formula & symmetry & system & theory & remark & result \\
\hline
pair of neutral N and Re atoms in vacuum & - & lowest potential curve found, separated-atom asymptote set to zero & scalar-relativistic r²SCAN & not checked against measurements & energy relative to the separated atoms at R = 0.5 Å 781.5 eV; energy relative to the separated atoms at R = 0.6 Å 429.2 eV; energy relative to the separated atoms at R = 0.7 Å 240.0 eV \\
monoclinic Al$_{8}$Mo$_{3}$ & C2/m, No. 12 & point defect $\mathrm{V_{Mo}}$, Mo(4i), β = 101° & r²SCAN + dilute-defect thermodynamics & not checked against measurements & effective defect formation energy in the stoichiometric compound at low temperature 2.07 eV \\
low-density amorphous InGaZnO$_{4}$ (5.24 g/cm³) & - & In atom (neighbours O at 2.09, 2.11, 2.16 and 2.34 Å; nearest metal Ga at 3.05 Å; 3.05 Å from the defect) with the most spin in its sphere at an O vacancy holding one H (charge 0; as H on metal; the missing O was bonded to 1 In, 1 Ga and 1 Zn; nearest metals Ga at 1.7 Å, Zn at 1.9 Å, Zn at 2.9 Å, In at 3.1 Å and In at 3.6 Å) & DFT (r2SCAN) & not checked against measurements; a learned potential made the glass; it may ionize in a larger cell; this method's Ga and In couplings were 30 to 70% too small in two measured radicals; the isotropic part lacks core polarization & A$_{iso}$(¹¹⁵In) 4341 MHz; principal value of A(¹¹⁵In) with the smallest magnitude 4281 MHz; principal hyperfine parameter A$_{ii}$ of ¹¹⁵In (second largest in magnitude) 4284 MHz; ¹¹⁵In hyperfine interaction along the principal axis of strongest coupling 4456 MHz \\
gas-phase reaction WF6 + cyclo[NHSiH2NHSiH2] → W(NHSiH2NHSiH2F)F5 & - & second reactant: a molecular model of a silazane ring of two Si; surface modeled: silicon nitride & ωB97X-D3(BJ) & a structure keeps a stray imaginary mode & molar reaction entropy Δ$_{r}$S at T = 298 K and p = 1 bar -129.6 J/(mol K); zero-point energy difference (products minus reactants) 5.6 kJ mol⁻¹ \\
amorphous Si-O-C network in which 9% of the atoms are C and none are H (model stoichiometry Si$_{42}$C$_{10}$O$_{64}$) & - & one Kr atom, min.-energy site, 1 cell, d(center–nearest atom) = 3.49 Å in pristine glass, min. contact d(Kr···O) = 3.49 Å & rev-vdW-DF2 on r²SCAN+rVV10 geometries & not checked against measurements; the glass is a bond-switching model & solution energy E$_{sol}$ (gas-phase reference, negative = bound) -0.33 eV \\
gas-phase reaction AlMe2(NEtMe) → AlMe2(NHMe) + C2H4 & - & - & ωB97M-V & not checked against measurements & one-step enthalpy of the transition state relative to the reactants at 298 K 293.9 kJ mol⁻¹; Δ‡G (one step, 298 K, 1 bar) 292 kJ mol⁻¹; Δ‡G (one step, 500 K, 1 bar) 290 kJ mol⁻¹; Δ‡G (one step, 700 K, 1 bar) 288 kJ mol⁻¹; entropy of activation at 298 K and 1 bar (one step) 7 J/(mol K) \\
near-interface V_O at the 4H-SiC(0001)/Al$_{2}$O$_{3}$ interface & - & 0.8 Å into the amorphous Al2O3 from interface 1, the Si face, (0001), of 4H-SiC against Al2O3, total charge +1, reaction: H in the O vacancy → the vacancy + H on a nearby anion & HISS & one path at one site in one model; not checked against measurements & E$_{TS}$ − E$_{IS}$ 2.88 eV \\
WF$_{6}$ on an unsupported h-BN monolayer & - & 0.74 intact molecules per nm² & r²SCAN+rVV10 & not checked against measurements & adsorbate binding energy E$_{b}$ (more negative = stronger binding) -0.28 eV \\
amorphous In-Ga-Zn-O (In:Ga:Zn = 3:1:1) & - & O atom (bonded to 3 In and 1 Ga; 3.27 Å from the defect) at interstitial H (charge -1; as H on metal; nearest metals In at 1.9 Å, In at 1.9 Å, Ga at 2.7 Å, Zn at 3.0 Å and Zn at 3.0 Å) & DFT (r2SCAN) & not checked against measurements; a learned potential made the glass; usually not the lowest form at this charge; includes a lasting rearrangement of the glass; without the cell's charged background, about 0.2 eV higher per unit of positive charge; with the core hole its sign may differ & initial-state ΔBE(O 1s) vs. the O mean in the defect-free film 0.31 eV; change in the atom's initial-state O 1s binding energy on introducing the defect -0.03 eV \\
single Hf atom on free-standing monolayer 1H-WS$_{2}$ with one S of the top layer substituted by O & - & as adsorbed, incident from above, supercell with 81 atoms in the sheet & r²SCAN+rVV10 & - & top filled electronic level, measured from the vacuum level on the side where the atom sits -4.30 eV; lowest unoccupied molecular orbital (LUMO) energy with respect to the vacuum on the atom's side of the sheet -3.80 eV \\
amorphous In-Ga-Zn oxide (In:Ga:Zn = 3:1:2) & - & In atom (bonded to 6 O; 2.77 Å from the defect) at interstitial H (charge -1; as a hydroxyl; nearest metals In at 2.3 Å, In at 2.4 Å, In at 2.4 Å, In at 2.8 Å and In at 2.9 Å) & DFT (r2SCAN) & such values missed their lab check, which had only other elements; a learned potential made the glass; it may ionize in a larger cell; metals trap two of the electrons, and in HSE06 such forms are almost never as stable as charge +1 & ¹¹⁵In quadrupolar coupling constant C_Q -166 MHz; electric-field-gradient (EFG) asymmetry η 0.86 \\
adsorbate-free Si(001)-(2×1) & - & reaction BH3(g) → BH2* + H* (dissociative adsorption; BH2 goes to the As atom and H to the Si atom) at the two atoms of one dimer (bare Si and bare As), surface supercell of 2.36 nm² & HSE06-D3(BJ)//r²SCAN+rVV10 & not checked against measurements; its electronic state is in doubt; other bonds change too & reaction energy from separated reactants to product -1.66 eV \\
Hf$_{0.5}$Zr$_{0.5}$O$_{2}$:Gd (6.25 cat%) in the monoclinic P21/c phase with compensating V_O on 1.56% of sites & - & in-plane lattice fixed to the polar phase's (001) plane at -2% biaxial strain, most stable orientation of this phase, one Hf$_{15}$Zr$_{15}$Gd$_{2}$O$_{63}$ special quasirandom structure & r²SCAN+rVV10 & not checked against measurements & ⟨ε^S⟩, static relative permittivity 17.4; static relative permittivity perpendicular to the film plane, strain held fixed, long axis along the normal and twofold axis lying in the plane 15.3; mean optical dielectric constant 4.69; minimum principal value of the static relative permittivity tensor at fixed strain 15.0; middle principal static relative permittivity at fixed strain 18.3; maximum principal static dielectric constant, strain-clamped 19.1 \\
surface reaction H$_{2}$O(ads) + Cl(ads) → HCl(ads) + OH(ads) on Al/Sc-terminated Al$_{3}$Sc(111) & - & - & rev-vdW-DF2 & - & d$_{TS}$(O-H), breaking bond 1.36 angstrom; TS H···Cl distance (bond formation) 1.45 angstrom; ν‡ (magnitude of the imaginary frequency, fixed slab) 188 cm⁻¹; net adsorbate charge at the transition state from Bader analysis -0.92 e; ZPE difference between transition state and initial state -0.11 eV \\
Heusler Cu$_{2}$ZrAl & - & r2SCAN-optimized geometry & HSE06 + Boltzmann transport with a constant mean free path & not checked against measurements & transverse orbital magnetoresistance ratio averaged over three axes for field times mean free path of 100 T nm 0.19 %; transverse orbital magnetoresistance ratio averaged over three axes for field times mean free path of 1000 T nm 11 %; orbital LMR at B × MFP = 100 T nm (mean of three axes) 0.26 %; orbital LMR at B × MFP = 1000 T nm (mean of three axes) 14 % \\
hexagonal SiC & P6$_{3}$mc, No. 186 & primary Si recoil, 4H, [0.83 -1 0.17 -0.06] PKA from one of the symmetry-inequivalent sites, CN = 4 (C), 192-atom box, 0 K, E$_{PKA}$ = 51.4 eV, 51° off a NN direction, impact parameter b = 0.6 Å for C at 3.6 Å downrange, single run & r²SCAN molecular dynamics & - & excess potential energy over the defect-free crystal at t = 3.6 fs 4.44 eV; excess potential energy over the defect-free crystal at t = 4.82 fs 6.63 eV; excess potential energy over the defect-free crystal at t = 7.34 fs 10.28 eV; excess potential energy over the defect-free crystal at t = 11.4 fs 19.33 eV; excess potential energy over the defect-free crystal at t = 16.18 fs 27.64 eV; excess potential energy over the defect-free crystal at t = 24.53 fs 26.05 eV \\
free-standing rutile (P42/mnm) SnO$_{2}$(101) slab with 6 cation layers & - & bare slab, in-plane cell relaxed, areas from the unrelaxed cell & r²SCAN+rVV10 & the same calculation in HSE06 missed its lab check; the k-mesh can miss a band edge & ionisation potential from the bulk valence band maximum averaged over the two faces 7.81 eV \\
diamond cubic Si & - & ($\mathrm{V_{Si}}$ + $\mathrm{Li_{i}}$) complex, charge +1, spin 1, about Cs symmetry, nucleus: Si with 3 Si at 2.35 to 2.36 Å, 3.97 Å from the atom with the most spin & PBEsol on HSE06 geometries & - & Voronoi atomic spin population ρ -0.007 electrons \\
the gas-phase dissociative electron attachment e⁻ + Zr(OiPr) → Zr⁻ + OiPr & - & - & CCSD(T)//ωB97X-D3(BJ) & not checked against measurements; an atom's spin-orbit lowering may be too small & minimum energy thermochemically required for the reaction at 0 K 4.75 eV \\
Al–Ti co-doped polar o-phase HfO$_{2}$ (Pca2_1) with Al on 6.25% and Ti on 3.12% of cation sites, compensated by vacancies on 1.56% of O sites & - & zero stress, single Hf$_{29}$Al$_{2}$TiO$_{63}$ SQS, single domain, axis 1 ∥ long axis, axis 3 ∥ P (fluorite reference) & DFT (LDA) & not checked against measurements & effective d33,f of a film clamped by its substrate, along c -3.73 pm/V \\
Si–Si bond-breaking reaction in H2O solution between the HF$_{2}$⁻ anion and an edge SiH$_{2}$-Si unit of the H-saturated Si10 cage representing a silicon (100) facet & - & plus 3 explicit H2O, etchant conc. 1 M, proceeding associatively & ωB97M-V/C-PCM//B3LYP-D4 & this method missed its lab check; rough, as its top isn't a saddle; B3LYP-D4 and ωB97M-V disagree, so the saddle may be misplaced & activation free energy at 25 °C (largest rise from the reactants or any earlier minimum) 93.8 kJ mol⁻¹; log10 of the reaction rate per bond in 1/s from the Eyring equation at 25 °C with 1 M etchant -3.6 \\
ionizing collision of an electron with a free WFCl molecule producing WCl + F⁺ + 2e & - & - & CCSD(T)//ωB97X-D3(BJ) & not checked against measurements; includes a large, rough spin-orbit shift; a ground state's spin is unsure & minimum energy thermochemically required for the reaction at 0 K 23.34 eV \\
unsupported (011) nanosheet comprising 8 cationic layers of orthorhombic Pca21-HfO$_{2}$ & - & polar axis ∥ c, H$_{2}$O adsorbed on both sides (3 per side per 37 Å² cell), the positive side losing 1 H⁺ per cell to the negative side & r²SCAN+rVV10 & not checked against measurements & mean QTAIM charge of the cations in cation plane 1 from the surface at the positive end of the polarization 2.66 e; mean QTAIM charge of the cations in cation plane 2 from the surface at the positive end of the polarization 2.67 e; mean QTAIM charge of the cations in cation plane 3 from the surface at the positive end of the polarization 2.66 e; mean QTAIM charge of the cations in cation plane 4 from the surface at the positive end of the polarization 2.66 e; mean QTAIM charge of the cations in cation plane 5 from the surface at the positive end of the polarization 2.66 e; mean QTAIM charge of the cations in cation plane 6 from the surface at the positive end of the polarization 2.66 e \\
wurtzite GaN & - & ($\mathrm{Si_{Ga}}$ + $\mathrm{V_{Ga}}$) complex, charge +1, spin 3/2, about C1 symmetry, nucleus: Ga with 4 N at 1.93 to 1.94 Å, 1.94 Å from the atom with the most spin & hybrid DFT (HSE06) & a state with opposed spins is lower; the ground state is unsure & ⁶⁹Ga quadrupole coupling constant 11.0 MHz; EFG asymmetry (V$_{xx}$ − V$_{yy}$)/V$_{zz}$ 0.45; Voronoi atomic spin population ρ -0.003 electrons; s-orbital spin population in the atom's PAW sphere -0.006 electrons; atomic p spin population ρ$_{p}$ (PAW sphere) -0.011 electrons; d contribution to the site's PAW-sphere spin magnetisation 0.010 electrons \\